Calculated properties

r2SCAN+rVV10 predicts that GaSr3K3Sb4 [P6_3mc, No. 186] has an average Bader volume of K of 24.1 Å^3, an average Bader volume of Sr of 22.8 Å^3, an average Bader volume of Ga of 19.5 Å^3 and an average Bader volume of Sb of 56.8 Å^3. DFT-r2SCAN gives Na3ThF7 [Cm] an average Bader volume of Na of 8.7 Å^3, an average Bader volume of Th of 17.9 Å^3 and an average Bader volume of F of 17.1 Å^3. r2SCAN+U gives VK3F6 [C2/m, No. 12] an average Bader volume of K of 19.7 Å^3, an average Bader volume of V of 7.7 Å^3 and an average Bader volume of F of 16.4 Å^3. r2SCAN+rVV10 predicts that Na2LiNp3Se6 [C2/m] has an average Bader volume of Na of 9.3 Å^3, an average Bader volume of Li of 4.4 Å^3, an average Bader volume of Np of 21.9 Å^3 and an average Bader volume of Se of 36.9 Å^3. DFT-r2SCAN predicts that Al9Mg2La [R-3m, No. 166] has an average Bader volume of La of 23.2 Å^3, an average Bader volume of Mg of 7.5 Å^3 and an average Bader volume of Al of 21.3 Å^3. r2SCAN+rVV10 predicts that Cs3Al2Bi3 [P21/m] has an average Bader volume of Cs of 41.0 Å^3, an average Bader volume of Al of 14.1 Å^3 and an average Bader volume of Bi of 54.3 Å^3. r2SCAN+rVV10 gives CuBa2S3 [Immm, No. 71] an average Bader volume of Ba of 26.6 Å^3, an average Bader volume of Cu of 16.6 Å^3 and an average Bader volume of S of 29.7 Å^3. DFT-r2SCAN predicts that MnMoSc [Imma, No. 74] has an average Bader volume of Sc of 11.6 Å^3, an average Bader volume of Mo of 22.2 Å^3 and an average Bader volume of Mn of 17.0 Å^3. DFT-r2SCAN predicts that Ca2RhGe [Amm2] has an average Bader volume of Ca of 15.5 Å^3, an average Bader volume of Rh of 34.5 Å^3 and an average Bader volume of Ge of 31.9 Å^3. DFT-r2SCAN predicts that RbP2IO8 [C2/m, No. 12] has an average Bader volume of Rb of 27.2 Å^3, an average Bader volume of P of 3.0 Å^3, an average Bader volume of I of 12.6 Å^3 and an average Bader volume of O of 16.6 Å^3. DFT-r2SCAN predicts that Mo4Pr2O15 [P-1, No. 2] has an average Bader volume of Pr of 17.3 Å^3, an average Bader volume of Mo of 10.4 Å^3 and an average Bader volume of O of 16.4 Å^3. r2SCAN+rVV10 gives Cu2CsCl3 [Cmcm, No. 63] an average Bader volume of Cs of 36.1 Å^3, an average Bader volume of Cu of 13.8 Å^3 and an average Bader volume of Cl of 28.1 Å^3. r2SCAN+rVV10 gives MnTl2GeTe4 [I-42m, No. 121] an average Bader volume of Tl of 28.8 Å^3, an average Bader volume of Mn of 16.4 Å^3, an average Bader volume of Ge of 19.4 Å^3 and an average Bader volume of Te of 38.7 Å^3. DFT-r2SCAN gives Ba2CaV2O18P4 [Pc, No. 7] an average Bader volume of Ba of 24.3 Å^3, an average Bader volume of Ca of 11.7 Å^3, an average Bader volume of V of 6.5 Å^3, an average Bader volume of P of 2.8 Å^3 and an average Bader volume of O of 15.1 Å^3. r2SCAN+rVV10 gives U2MnK3Se6 [C2/m, No. 12] an average Bader volume of K of 21.3 Å^3, an average Bader volume of Mn of 13.7 Å^3, an average Bader volume of U of 21.7 Å^3 and an average Bader volume of Se of 36.8 Å^3. r2SCAN+rVV10 gives Ag4MnTe4 [I-42m] an average Bader volume of Ag of 23.7 Å^3, an average Bader volume of Mn of 14.7 Å^3 and an average Bader volume of Te of 36.4 Å^3. r2SCAN+U predicts that CsNi(SeO4)2 [R-3] has an average Bader volume of Cs of 37.3 Å^3, an average Bader volume of Ni of 7.6 Å^3, an average Bader volume of Se of 8.4 Å^3 and an average Bader volume of O of 15.4 Å^3. r2SCAN+rVV10 gives ScBa3As3 [P2_1/c, No. 14] an average Bader volume of Ba of 30.7 Å^3, an average Bader volume of Sc of 12.5 Å^3 and an average Bader volume of As of 46.2 Å^3. DFT-r2SCAN predicts that USm2S5 [Pnma, No. 62] has an average Bader volume of Sm of 17.5 Å^3, an average Bader volume of U of 18.6 Å^3 and an average Bader volume of S of 25.0 Å^3. DFT-r2SCAN predicts that GaPtRhMg [F-43m, No. 216] has an average Bader volume of Mg of 4.8 Å^3, an average Bader volume of Rh of 18.8 Å^3, an average Bader volume of Pt of 22.1 Å^3 and an average Bader volume of Ga of 11.6 Å^3. DFT-r2SCAN gives BaMgGa2Al [I-4m2] an average Bader volume of Ba of 27.2 Å^3, an average Bader volume of Mg of 7.9 Å^3, an average Bader volume of Ga of 32.0 Å^3 and an average Bader volume of Al of 20.4 Å^3. DFT-r2SCAN predicts that YCe2N3 [Immm, No. 71] has an average Bader volume of Ce of 17.8 Å^3, an average Bader volume of Y of 13.7 Å^3 and an average Bader volume of N of 15.2 Å^3. DFT-r2SCAN predicts that Pt9PdHf2 [P4/mmm, No. 123] has an average Bader volume of Hf of 11.2 Å^3, an average Bader volume of Pd of 14.2 Å^3 and an average Bader volume of Pt of 17.0 Å^3. DFT-r2SCAN gives Pt3Se4 [Fd-3m, No. 227] an average Bader volume of Pt of 20.5 Å^3 and an average Bader volume of Se of 21.1 Å^3.